Q: What does HSE06 ΔSCF on r²SCAN+rVV10 geometries give for a C atom (in C9H17HfN2O3; bonded to 3 H and N; one of 4 alike) of the adsorbed product of the step O-Hf(C5H5)(NMe2)2* + O3 → O-Hf(NMe2)2(C5H5O3)* (earlier: HfCp(NMe2)3 binds at O-H and loses NMe2 as HNMe2) on OH-terminated m-HfO₂(1̄11) (terminal OH: 2.3 nm⁻², bridging OH: 2.3 nm⁻²) (coverage 0.76 per nm²) (remark: its lab check passed, but had no case like this; the product may have lower forms)?
A: The C 1s core-electron binding energy (CEBE) from the adsorbate-free substrate's vacuum level on a scale anchored to one measured line is 290.10 eV.

Q: What does PBEsol ΔSCF on r²SCAN+rVV10 geometries give for a C atom (bonded to 2 H and 2 C) of intact adsorbed Si(nPr)Cl3 on bare (0001)-oriented ruthenium surface (coverage 0.99 per nm²) (remark: its lab check passed, but had no case like this; at best metastable, as a reacted form is lower)?
A: The C 1s binding energy (referenced to the Fermi level, calibrated to one measured line) is 284.90 eV.

Q: What does PBEsol ΔSCF on r²SCAN+rVV10 geometries give for a C atom (in a molecule with no bond to the surface; bonded to 3 H and N; one of 6 alike) of intact adsorbed ZrCp(NMe2)3 on amorphous SiO2 with 4.1 OH per nm² (coverage 0.69 per nm²) (remark: its lab check passed, but had no case like this; one small patch, and a learned potential made the glass; the surface is metastable, as it has a lower form; at best metastable, as a reacted form is lower)?
A: The C 1s core-electron binding energy (CEBE) from the adsorbate-free substrate's vacuum level on a scale anchored to one measured line is 291.27 eV.

Task: estimate the HSE06 ΔSCF on r²SCAN+rVV10 geometries result for a C atom (in C3H9Si; bonded to 3 H and Si; one of 3 alike) of the adsorbed product of the step SiMe3Cl → SiMe3* + Cl* on clean Si(100)-p(2×2) surface with asymmetric dimers (coverage 0.85 per nm²) (remark: its lab check passed, but had no case like this; the product may have lower forms).
Answer: C 1s core-electron binding energy (CEBE) from the adsorbate-free substrate's vacuum level on a scale anchored to one measured line 289.00 eV